Crystal, Symmetry, System, Method, Remark, Result
GdOs2Si2, I4/mmm, -, LDA+U+SOC, -, DOS within ~0.4 eV of EF 0.567 states/eV per atom; maximum atom-resolved spin moment 6.868 μB; max. abs. orbital moment on a single atom 0.005 μB
NbRu3Ge2, P4/mmm, "neutral Ge vacancy, 24-atom cell", r2SCAN, -, DOS within ~0.4 eV of EF 0.567 states/eV per atom
MoN3Ta2(10-11) surface, P-62m, 9.7 Å thick, PET-OMAD-S (machine-learned potential), -, E_surf 2.40 J/m²
Hf2RhV3, R-3m, -, r2SCAN, "doubtful: the average over energy may be far from the value at the Fermi level itself, and can even change the other way", DOS within ~0.4 eV of EF 0.789 states/eV per atom
NiSe, P-3m1, "sheet, 1 layer", r2SCAN+rVV10, -, vacuum work function 4.90 eV
AlBaGa2Zn, I-4m2, "neutral Ar at an interstitial site, 25-atom supercell", HSE06, -, DOS within ~0.4 eV of EF 0.224 states/eV per atom
K2Cu3Ge5O14, P-1, "Ga substituting for Ge (site 3 of 3), 1 in 5", SevenNet-0 (machine-learned potential), -, substitution energy 0.25 eV
HfN3Zr5, Cmmm, "neutral Hf vacancy defect, 36-atom supercell", HSE06, -, DOS within ~0.4 eV of EF 0.428 states/eV per atom